Simulation summary

Ti2RuNiAl2 in P-6m2 was studied in PET-OMat-S (machine-learned potential), where its atomic volume equals 14.5 Å3/atom.
Within PBEsol, ZnBeAsH in P3m1 is found to have an atomic volume of 12.0 Å3/atom.
Within PBEsol+SOC, TaRh2Ga in I4/mmm is found to have an average DOS within approximately ±0.2 eV of the Fermi level of 0.399 states/eV per atom and a Fermi-surface average of vF of 3.199 10⁵ m/s.
GaAlSb2 in I-42d was studied in r2SCAN, where its heat of formation equals -0.25 eV/atom.
ordered Mg0.4Cd0.6S in R3m was studied in DD-r²SCANH, where its calculated minimum direct band gap equals 3.420 eV.
Na2HgGeTeSSe2 in P1 was studied in PET-OMAD-S (machine-learned potential) (remark: without LO-TO splitting), where its top zone-centre optical mode equals 359 cm^-1.
Within LDA, BaIn2O4 in Fd-3m is found to have an average electronic part of the relative permittivity of 4.413, a static refractive index n(0) averaged over directions of 2.101 and a birefringence (ne − no) of 0.000.
ordered Sc0.5Ga0.5N in Cm (under uniaxial strain of -2% in the [010] direction) was studied in r2SCAN (remark: without LO-TO splitting), where its top zone-centre optical mode equals 708 cm^-1.
BaCa4Mg in P4/mmm was studied in r²SCAN+SOC, where its calculated electronic band gap equals 0.00 eV.
Na2TlPSe4 in I-42m was studied in PBEsol, where its atomic volume equals 27.3 Å3/atom.
ordered Cd0.25Zn0.75Se0.75Te0.25 in Cm was studied in r2SCAN, where its cell length a equals 15.51 angstrom, its b-axis lattice constant equals 4.140 angstrom, its lattice parameter c equals 7.207 angstrom, its crystallographic density Dx equals 5.450 g/cm^3, its mean nearest-neighbour distance equals 2.522 angstrom and its β (conventional cell) equals 117.6 deg.
NaMg2GaO4 in I-42m was studied in MACE-MPA-0 (machine-learned potential) (remark: without LO-TO splitting), where its top zone-centre optical mode equals 596 cm^-1.
Within PBEsol+DMFT, HfNiAs in P63/mmc is found to have a maximum dynamically screened moment of a d shell in the paramagnetic state of 0.045 μB, a max. instantaneous d moment of 0.975 μB and a m*/m_band of 1.095.
MgHg4STe4 in Imm2 (-1% uniaxial strain along [001]) was studied in PBEsol, where its ΔE vs. the undeformed cell equals 0.198 meV atom⁻¹ and its stress along the uniaxial loading direction (positive for tension) equals -0.196 GPa.
Within r2SCAN, CsScS2 in P63/mmc (remark: without LO-TO splitting) is found to have a top zone-centre optical mode of 364 cm^-1.
Within PET-OMat-S (machine-learned potential), ordered Cs0.5Rb1.5TlAgTe2 in Pm (lattice fixed to that of CsRb3Tl2In2Te4) (remark: without LO-TO splitting) is found to have a top zone-centre optical mode of 126 cm^-1.